Q: What does r²SCAN give for Ta3CuAl2C in Fd-3m, cubic?
A: The electronic density of states at the Fermi level N(EF) is 0.33 per eV per atom.

Q: What does r²SCAN give for LaIr2In5 in Immm, orthorhombic?
A: The electronic density of states at the Fermi level N(EF) is 0.45 per eV per atom.

Q: What does r²SCAN give for MnCoZn in P3m1?
A: The electronic density of states at the Fermi level N(EF) is 0.63 per eV per atom.

Q: What does r²SCAN give for ZrPdGa in P63/mmc, hexagonal?
A: The electronic density of states at the Fermi level N(EF) is 0.47 per eV per atom.

Q: What does r²SCAN+rVV10 give for BaInGe2S6 in C2/c?
A: The electronic density of states at the Fermi level N(EF) is 0.14 per eV per atom.

Task: estimate the r²SCAN result for La3Ir2In3 in P-62m, hexagonal.
Answer: electronic density of states at the Fermi level N(EF) 0.72 per eV per atom

Q: What does r²SCAN give for NiGe2 (nickel digermanide) in Cmce, orthorhombic?
A: The electronic density of states at the Fermi level N(EF) is 0.37 per eV per atom.

Q: What does r²SCAN give for Sr3Mg2Sn9 in Immm, orthorhombic?
A: The electronic density of states at the Fermi level N(EF) is 0.41 per eV per atom.

Q: What does r²SCAN give for Hf3Pd in Cmcm, orthorhombic?
A: The electronic density of states at the Fermi level N(EF) is 0.91 per eV per atom.

Task: estimate the r²SCAN result for PdPt2Cu in Imma, orthorhombic.
Answer: electronic density of states at the Fermi level N(EF) 0.86 per eV per atom

Task: estimate the r²SCAN result for La3IrGa3Si2 in P-62m, hexagonal.
Answer: electronic density of states at the Fermi level N(EF) 0.27 per eV per atom

Task: estimate the r²SCAN result for Y2MgRh4Ge3 in P-4m2, tetragonal.
Answer: electronic density of states at the Fermi level N(EF) 0.56 per eV per atom

Q: What does r²SCAN+rVV10 give for Ba2AgZnN in P21/m, monoclinic?
A: The electronic density of states at the Fermi level N(EF) is 0.53 per eV per atom.

Task: estimate the r²SCAN result for Ca2Au3Zn4Sn in P-4m2, tetragonal.
Answer: electronic density of states at the Fermi level N(EF) 0.41 per eV per atom

Q: What does r²SCAN give for Mg2PtCu in Pmmm, orthorhombic?
A: The electronic density of states at the Fermi level N(EF) is 0.28 per eV per atom.

Task: estimate the r²SCAN result for NdB4 in P4/mbm.
Answer: electronic density of states at the Fermi level N(EF) 0.091 per eV per atom

Q: What does r²SCAN give for ordered W0.1875Mo0.8125 in Amm2, orthorhombic?
A: The electronic density of states at the Fermi level N(EF) is 0.50 per eV per atom.

Task: estimate the r²SCAN result for TiP2 (titanium diphosphide) in I4/mcm, tetragonal.
Answer: electronic density of states at the Fermi level N(EF) 0.16 per eV per atom

Q: What does r²SCAN+rVV10 give for UCI in C2/m, monoclinic?
A: The electronic density of states at the Fermi level N(EF) is 0.29 per eV per atom.

Q: What does r²SCAN give for Ba8Zn2Ga in C2/m, monoclinic?
A: The electronic density of states at the Fermi level N(EF) is 0.94 per eV per atom.

Q: What does r²SCAN give for BaCrN3 in P21/m, monoclinic?
A: The electronic density of states at the Fermi level N(EF) is 0.11 per eV per atom.

Q: What does r²SCAN+rVV10 give for Au5Si2Te7 in C2, monoclinic?
A: The electronic density of states at the Fermi level N(EF) is 0.32 per eV per atom.

Q: What does r²SCAN give for Hf4MnIr2 in R-3m, rhombohedral?
A: The electronic density of states at the Fermi level N(EF) is 0.56 per eV per atom.

Task: estimate the r²SCAN result for Zr7P4 in C2/m, monoclinic.
Answer: electronic density of states at the Fermi level N(EF) 0.53 per eV per atom

Q: What does r²SCAN give for CaCdPb in P-62m?
A: The electronic density of states at the Fermi level N(EF) is 0.18 per eV per atom.

Task: estimate the r²SCAN result for Co5Ga3Ge2 in Cmcm, orthorhombic.
Answer: electronic density of states at the Fermi level N(EF) 0.52 per eV per atom

Task: estimate the r²SCAN+U result for Mn3SbO8 in P63mc, hexagonal.
Answer: electronic density of states at the Fermi level N(EF) 0.22 per eV per atom

Q: What does r²SCAN give for Ru2GaP in P4/mmm, tetragonal?
A: The electronic density of states at the Fermi level N(EF) is 0.19 per eV per atom.

Task: estimate the r²SCAN result for BaRhPdSi2 in I-4m2, tetragonal.
Answer: electronic density of states at the Fermi level N(EF) 0.64 per eV per atom

Q: What does r²SCAN give for Sc2ZrAu2 in P4/mbm, tetragonal?
A: The electronic density of states at the Fermi level N(EF) is 0.83 per eV per atom.

Task: estimate the r²SCAN result for LaCuSi in P63/mmc, hexagonal.
Answer: electronic density of states at the Fermi level N(EF) 0.29 per eV per atom

Q: What does r²SCAN give for CaNi5As2 in Immm, orthorhombic?
A: The electronic density of states at the Fermi level N(EF) is 0.65 per eV per atom.